We ran DFT-r2SCAN on Cu4MnTe4 (space group I-42m) and found that its enthalpy of formation is -0.20 eV/atom. When PdAu2In (space group I-4m2) is calculated with DFT-r2SCAN, the N(E) within ~0.4 eV of E_F is 0.329 states/eV per atom. When neutral interstitial Se (Se_{i}) in Zr2Pt3S5Se5 (space group P3m1) (45-atom cell, from the pure elements) is calculated with r2SCAN+rVV10, the formation energy is 1.77 eV. When Ti2PtAl3 (space group Cmmm) is calculated with DFT-PBEsol, the theoretical electronic band gap is 0.00 eV. We ran DFT-PBEsol on the (010) surface of MnRh3Pt (space group P21/m) (7.6 Å film) (remark: not the ground state) and found that its WF is 5.05 eV. When Se on the S site (Se_{S}) (next to 5 Pb and 1 Sn) in Pb3Sn2S3Te2 (space group Cm) (1 in 9) is calculated with DFT-r2SCAN, the theoretical width of the largest electronic gap close to E_F is 0.822 eV and the theoretical energy separation between the highest filled and lowest empty states is 0.822 eV. We ran rev-vdW-DF2 on a neutral Ta vacancy (14-fold site) in Ta8Pt (space group I4/mmm) (27-atom cell, Ta-rich) (remark: doubtful: it includes the strain energy of another functional's geometry) and found that its formation energy is 3.21 eV. We ran r2SCAN+SOC on vanadium on the Ti site in SrTiSn3 (space group P63/mmc) (1 in 6) (remark: doubtful: it includes the strain energy of another functional's geometry) and found that its ΔE_sub is 0.68 eV. We ran DFT-r2SCAN on As on the Ge site (As_{Ge}) (site 2 of 6) in Ge6Si5C (space group Pm) (1 in 12) and found that its ΔE_sub is 0.12 eV. We ran DFT-PBEsol on a neutral vacant Te site (Vac_{Te}) (site 1 of 2) in Y8As3Te4S (space group R-3m) (32-atom cell, from the pure elements) and found that its formation energy is 3.65 eV. When a full-Heusler Sr2AuBi(110) slab (8.3 Å film) is calculated with DFT-PBEsol (remark: doubtful), the WF is 3.18 eV. We ran DFT-HSE06 on an Y4ZnAl3(110) slab (space group P4/mmm) (12.4 Å film) (remark: doubtful: it includes the strain energy of another functional's geometry) and found that its surface energy σ is 1.17 J m⁻². We ran DFT-HSE06 on a Ca3InO(11-20) slab (space group P63/mmc) (13.7 Å film) and found that its N(E) within ~0.2 eV of E_F is 0.508 states/eV per atom. When Sc4CSeS2 (space group I4/mmm) is calculated with LDA (VWN), the N(E) within ~0.4 eV of E_F is 0.378 states/eV per atom. When neutral Sr on the Bi site (Sr_{Bi}) in Sr6PtBi2 (space group P-62m) (27-atom cell, from the pure elements) is calculated with DFT-PBEsol, the formation energy is 3.36 eV. We ran DFT-HSE06 on Al on the B site (Al_{B}) in AlB2-type VB2 (1 in 16) and found that its ΔE_sub is 4.66 eV.